According to RPBE, the (100) surface of antiperovskite Nd3SnN (space group Pm-3m) has a DFT (RPBE) adsorption energy for N* of -1.50 eV.

At the r2SCAN+rVV10 level, the (100) surface of La4Bi3Te (space group I4/mmm) shows a surface energy per unit area of 0.63 J m-2.